Computed values

When Ti2WB6 (P6/mmm) is calculated with DFT (r2SCAN), the unscreened Drude plasma frequency ħω_p is 6.34 eV, the lowest volume plasmon energy E_p is 23.95 eV, the plasmonic quality factor −ε_1/ε_2 at 633 nm is 0.45, the solar absorptivity of the opaque material is 34 %, the fraction of daylight transmitted by a 10-nm-thick film is 28 % and the spectral extent of optical hyperbolicity is 0.00 eV. We ran DFT (r2SCAN) on tetragonal Pd9Ti2Sc (No. 123) and found that its unscreened Drude plasma frequency ħω_p is 3.27 eV, its lowest of the three principal unscreened plasma energies is 3.17 eV, its lowest volume plasmon energy E_p is 9.22 eV, its solar absorptivity of the opaque material is 40 %, its fraction of daylight transmitted by a 10-nm-thick film is 13 % and its spectral extent of optical hyperbolicity is 0.00 eV. When cubic Ni16Zr6Ge7 (No. 225) is calculated with DFT (r2SCAN), the unscreened Drude plasma frequency ħω_p is 2.05 eV, the lowest volume plasmon energy E_p is 18.37 eV, the plasmonic quality factor −ε_1/ε_2 at 633 nm is 0.04, the solar absorptivity of the opaque material is 43 %, the fraction of daylight transmitted by a 10-nm-thick film is 23 % and the mean ε2 over 800–2500 nm (interband only, no Drude term) is 42. We ran DFT (r2SCAN) on orthorhombic ZnMg5Sc2 (No. 38) and found that its unscreened Drude plasma frequency ħω_p is 3.99 eV, its lowest of the three principal unscreened plasma energies is 3.66 eV, its lowest volume plasmon energy E_p is 11.81 eV, its plasmonic quality factor −ε_1/ε_2 at 633 nm is 0.52, its solar absorptivity of the opaque material is 36 % and its fraction of daylight transmitted by a 10-nm-thick film is 30 %. We ran DFT (r2SCAN) on monoclinic GaY6S5 (No. 12) and found that its unscreened Drude plasma frequency ħω_p is 4.32 eV, its lowest of the three principal unscreened plasma energies is 4.21 eV, its lowest volume plasmon energy E_p is 17.34 eV, its plasmonic quality factor −ε_1/ε_2 at 633 nm is 0.08, its solar absorptivity of the opaque material is 51 % and its fraction of daylight transmitted by a 10-nm-thick film is 51 %. When tetragonal ZnNi3La2Si4 (No. 115) is calculated with DFT (r2SCAN), the unscreened Drude plasma frequency ħω_p is 4.39 eV, the lowest of the three principal unscreened plasma energies is 2.77 eV, the lowest volume plasmon energy E_p is 15.30 eV, the solar absorptivity of the opaque material is 46 %, the fraction of daylight transmitted by a 10-nm-thick film is 32 % and the spectral extent of optical hyperbolicity is 0.00 eV. We ran DFT (r2SCAN) on hexagonal Al4GaMo (No. 182) and found that its unscreened Drude plasma frequency ħω_p is 3.73 eV, its lowest of the three principal unscreened plasma energies is 3.41 eV, its lowest volume plasmon energy E_p is 17.52 eV, its solar absorptivity of the opaque material is 45 %, its fraction of daylight transmitted by a 10-nm-thick film is 12 % and its spectral extent of optical hyperbolicity is 0.00 eV. We ran DFT (r2SCAN) on ZrNiIrZn (I-4m2) and found that its unscreened Drude plasma frequency ħω_p is 4.68 eV, its lowest of the three principal unscreened plasma energies is 2.51 eV, its lowest volume plasmon energy E_p is 15.43 eV, its plasmonic quality factor −ε_1/ε_2 at 633 nm is 0.02, its solar absorptivity of the opaque material is 42 % and its fraction of daylight transmitted by a 10-nm-thick film is 23 %. We ran r2SCAN+rVV10 on tetragonal LaCa3Te4 (No. 139) and found that its unscreened Drude plasma frequency ħω_p is 2.97 eV, its lowest of the three principal unscreened plasma energies is 2.73 eV, its lowest volume plasmon energy E_p is 1.12 eV, its energy width of the transparent range above the plasmon is 0.11 eV, its solar absorptivity of the opaque material is 74 % and its fraction of daylight transmitted by a 10-nm-thick film is 88 %. When monoclinic Pd2FrCl8 (No. 10) is calculated with r2SCAN+rVV10, the unscreened Drude plasma frequency ħω_p is 2.57 eV, the lowest of the three principal unscreened plasma energies is 0.09 eV, the lowest volume plasmon energy E_p is 3.45 eV, the energy width of the transparent range above the plasmon is 4.52 eV, the solar absorptivity of the opaque material is 64 % and the fraction of daylight transmitted by a 10-nm-thick film is 56 %. We ran DFT (r2SCAN) on tetragonal AuCo2Ti (No. 123) and found that its unscreened Drude plasma frequency ħω_p is 3.47 eV, its lowest of the three principal unscreened plasma energies is 3.23 eV, its lowest volume plasmon energy E_p is 12.35 eV, its solar absorptivity of the opaque material is 37 %, its fraction of daylight transmitted by a 10-nm-thick film is 9 % and its spectral extent of optical hyperbolicity is 0.00 eV. We ran DFT (r2SCAN) on tetragonal Ga3Ag4Sr2Ge (No. 115) and found that its unscreened Drude plasma frequency ħω_p is 4.88 eV, its lowest of the three principal unscreened plasma energies is 2.64 eV, its lowest volume plasmon energy E_p is 11.47 eV, its plasmonic quality factor −ε_1/ε_2 at 633 nm is 1.1, its solar absorptivity of the opaque material is 28 % and its fraction of daylight transmitted by a 10-nm-thick film is 35 %. When tetragonal AuNaCs (No. 139) is calculated with DFT (r2SCAN), the unscreened Drude plasma frequency ħω_p is 1.98 eV, the lowest of the three principal unscreened plasma energies is 1.29 eV, the lowest volume plasmon energy E_p is 2.14 eV, the energy width of the transparent range above the plasmon is 0.10 eV, the plasmonic quality factor −ε_1/ε_2 at 633 nm is 1.2 and the solar absorptivity of the opaque material is 55 %. When Hf2ZrMn (P4/mmm) is calculated with DFT (r2SCAN), the unscreened Drude plasma frequency ħω_p is 3.50 eV, the lowest of the three principal unscreened plasma energies is 2.28 eV, the lowest volume plasmon energy E_p is 8.78 eV, the plasmonic quality factor −ε_1/ε_2 at 633 nm is 0.34, the solar absorptivity of the opaque material is 38 % and the fraction of daylight transmitted by a 10-nm-thick film is 29 %. When orthorhombic Zn8CuPt4 (No. 25) is calculated with DFT (r2SCAN), the unscreened Drude plasma frequency ħω_p is 5.66 eV, the lowest of the three principal unscreened plasma energies is 4.61 eV, the lowest volume plasmon energy E_p is 13.66 eV, the plasmonic quality factor −ε_1/ε_2 at 633 nm is 0.60, the solar absorptivity of the opaque material is 33 % and the fraction of daylight transmitted by a 10-nm-thick film is 31 %. When HfP2 (I4/mcm) is calculated with DFT (r2SCAN), the unscreened Drude plasma frequency ħω_p is 3.32 eV, the lowest of the three principal unscreened plasma energies is 3.02 eV, the lowest volume plasmon energy E_p is 0.79 eV, the interband absorption onset energy is 0.81 eV, the energy width of the transparent range above the plasmon is 0.02 eV and the solar absorptivity of the opaque material is 59 %. We ran DFT (r2SCAN) on monoclinic Ga2NiSr2 (No. 12) and found that its unscreened Drude plasma frequency ħω_p is 3.02 eV, its lowest of the three principal unscreened plasma energies is 1.83 eV, its lowest volume plasmon energy E_p is 11.43 eV, its plasmonic quality factor −ε_1/ε_2 at 633 nm is 0.45, its solar absorptivity of the opaque material is 41 % and its fraction of daylight transmitted by a 10-nm-thick film is 38 %. When rhombohedral Al3PtTa2 (No. 166) is calculated with DFT (r2SCAN), the unscreened Drude plasma frequency ħω_p is 4.00 eV, the lowest of the three principal unscreened plasma energies is 3.88 eV, the lowest volume plasmon energy E_p is 20.20 eV, the solar absorptivity of the opaque material is 44 %, the fraction of daylight transmitted by a 10-nm-thick film is 20 % and the spectral extent of optical hyperbolicity is 0.00 eV. When hexagonal In3La (No. 194) is calculated with DFT (r2SCAN), the unscreened Drude plasma frequency ħω_p is 4.00 eV, the lowest of the three principal unscreened plasma energies is 3.72 eV, the lowest volume plasmon energy E_p is 11.71 eV, the plasmonic quality factor −ε_1/ε_2 at 633 nm is 0.79, the solar absorptivity of the opaque material is 29 % and the fraction of daylight transmitted by a 10-nm-thick film is 21 %. When ThCo2Si2 (I4/mmm) is calculated with DFT (r2SCAN), the unscreened Drude plasma frequency ħω_p is 4.30 eV, the lowest of the three principal unscreened plasma energies is 3.80 eV, the lowest volume plasmon energy E_p is 16.63 eV, the solar absorptivity of the opaque material is 51 %, the fraction of daylight transmitted by a 10-nm-thick film is 32 % and the spectral extent of optical hyperbolicity is 0.00 eV. We ran DFT (r2SCAN) on BaMg7Zn5 (Imm2) and found that its unscreened Drude plasma frequency ħω_p is 4.29 eV, its lowest of the three principal unscreened plasma energies is 3.60 eV, its lowest volume plasmon energy E_p is 10.96 eV, its plasmonic quality factor −ε_1/ε_2 at 633 nm is 1.1, its solar absorptivity of the opaque material is 22 % and its fraction of daylight transmitted by a 10-nm-thick film is 18 %. We ran DFT (r2SCAN) on cubic AuMo3N (No. 221) and found that its unscreened Drude plasma frequency ħω_p is 5.36 eV, its lowest volume plasmon energy E_p is 11.74 eV, its plasmonic quality factor −ε_1/ε_2 at 633 nm is 0.21, its solar absorptivity of the opaque material is 35 %, its fraction of daylight transmitted by a 10-nm-thick film is 16 % and its mean ε2 over 800–2500 nm (interband only, no Drude term) is 46. We ran DFT (r2SCAN) on BaPt3As (Cmcm) and found that its unscreened Drude plasma frequency ħω_p is 3.41 eV, its lowest of the three principal unscreened plasma energies is 2.35 eV, its lowest volume plasmon energy E_p is 23.91 eV, its solar absorptivity of the opaque material is 47 %, its fraction of daylight transmitted by a 10-nm-thick film is 27 % and its spectral extent of optical hyperbolicity is 0.00 eV. We ran DFT (r2SCAN) on hexagonal CrP (No. 187) and found that its unscreened Drude plasma frequency ħω_p is 4.38 eV, its lowest of the three principal unscreened plasma energies is 4.25 eV, its lowest volume plasmon energy E_p is 9.68 eV, its solar absorptivity of the opaque material is 52 %, its fraction of daylight transmitted by a 10-nm-thick film is 20 % and its spectral extent of optical hyperbolicity is 0.00 eV.